{"formula": "WCrIr₂", "sg": "I4/mmm, tetragonal", "xc": "r²SCAN", "theoretical band gap Eg [eV]": 0.00}
{"formula": "AgOs₂F₁₂", "sg": "P1̄, triclinic", "xc": "r2SCAN+rVV10", "Ag atomic magnetic moment μ(Ag) [μB]": -0.25, "Os atomic magnetic moment μ(Os) [μB]": 1.20}
{"formula": "Mn₅Si", "sg": "C2/m, monoclinic", "xc": "r²SCAN", "worst-axis ρ0λ [×10⁻¹⁶ Ω m²]": 21.3, "current spin polarisation P [%]": -14}
{"formula": "C₂₂H₁₆F₆O₂S₂", "sg": "P1̄, triclinic", "xc": "r2SCAN+rVV10", "bulk modulus divided by modulus of rigidity": 2.70, "longitudinal wave speed cL [km s⁻¹]": 3.28, "transverse wave speed cT [km s⁻¹]": 1.64, "Debye sound velocity vD [km s⁻¹]": 1.83, "Debye temperature TD [K]": 251, "minimum lattice thermal conductivity κ_min [W/(m K)]": 0.77}
{"formula": "Tl₃FeCl₅", "sg": "I422, tetragonal", "xc": "r2SCAN+U+rVV10", "elastic stiffness C11 [GPa]": 34.2, "elastic stiffness C12 [GPa]": 14.8, "elastic stiffness C13 [GPa]": 20.7, "elastic stiffness C33 [GPa]": 34.0, "elastic stiffness C44 [GPa]": 14.0, "elastic stiffness C66 [GPa]": 10.0}
{"formula": "C7H14ClNO6", "sg": "P-1", "xc": "r2SCAN+rVV10", "elastic stiffness C44 [GPa]": 5.0, "elastic stiffness C55 [GPa]": 9.0, "elastic stiffness C66 [GPa]": 7.3, "elastic stiffness C14 [GPa]": 0.2, "elastic stiffness C15 [GPa]": -2.2, "elastic stiffness C16 [GPa]": -0.4}
{"formula": "Mg₃TeO₆", "sg": "R3̄, rhombohedral", "xc": "r²SCAN", "elastic stiffness C11 [GPa]": 248, "elastic stiffness C12 [GPa]": 86.4, "elastic stiffness C13 [GPa]": 87.8, "elastic stiffness C33 [GPa]": 214, "elastic stiffness C44 [GPa]": 85.9, "elastic stiffness C14 [GPa]": -6.4}
{"formula": "ordered Ba₁.₅Sr₀.₅PaN₃", "sg": "C2/m, monoclinic", "xc": "r²SCAN", "electric field gradient Vzz at Sr [×10²¹ V/m²]": 10.2, "Sr quadrupolar asymmetry parameter ηQ": 0.77, "unsigned quadrupole coupling constant (QCC) of Sr [MHz]": 75.1, "position of the highest-frequency peak in the strontium NQR spectrum [MHz]": 11.9}
{"formula": "RhSi3As2", "sg": "P1", "xc": "r²SCAN", "density of states effective mass for electrons [m_e]": 0.50, "CB effective density of states at 300 K [cm^-3]": 8.8e+18, "E_CB2 − E_CB1 [eV]": 0.48, "mh* [m_e]": 0.52, "hole DOS effective mass [m_e]": 0.85, "Nv at 300 K [cm^-3]": 2e+19}
{"formula": "K₂RuONCl₅", "sg": "Pnma, orthorhombic", "xc": "r²SCAN", "theoretical Eg^dir [eV]": 2.16}
{"formula": "Y₆C₂AsS₃", "sg": "C2/m, monoclinic", "xc": "r²SCAN", "electric field gradient Vzz at C [×10²¹ V/m²]": -0.34, "C quadrupolar asymmetry parameter ηQ": 0.81, "electric field gradient Vzz at As [×10²¹ V/m²]": 1.54, "As quadrupolar asymmetry parameter ηQ": 0.37, "unsigned quadrupole coupling constant (QCC) of As [MHz]": 11.6, "position of the highest-frequency peak in the arsenic NQR spectrum [MHz]": 5.93}
{"formula": "NiRh₅In₆", "sg": "P2/m, monoclinic", "xc": "r²SCAN", "interband part of Im ε(ω) at a photon energy of 0.5 eV": 42, "interband part of Im ε(ω) at a photon energy of 0.75 eV": 20, "interband part of Im ε(ω) at a photon energy of 1 eV": 17, "interband part of Im ε(ω) at a photon energy of 1.25 eV": 15, "interband part of Im ε(ω) at a photon energy of 1.5 eV": 14, "interband part of Im ε(ω) at a photon energy of 2 eV": 14}
{"formula": "Ti₃Fe₂Pd", "sg": "P4/mmm, tetragonal", "xc": "r²SCAN", "volume [Å³/atom]": 14.2}
{"formula": "Na₂TlNpS₄", "sg": "P2/m, monoclinic", "xc": "r²SCAN", "electric field gradient Vzz at Tl [×10²¹ V/m²]": -6.25, "Tl quadrupolar asymmetry parameter ηQ": 0.65}
{"formula": "LaY₅Al₄", "sg": "P4/mmm, tetragonal", "xc": "r²SCAN", "shear modulus μ [GPa]": 33.2, "E [GPa]": 81.7, "Poisson's ratio": 0.23, "theoretical density [g/cm3]": 4.43, "incompressibility K [GPa]": 50.7, "elastic anisotropy index Aᵁ": 1.9}
{"formula": "C10H13ClN2O3S", "sg": "P21", "xc": "r2SCAN+rVV10", "ΔE(VB1–VB2) [eV]": 0.00}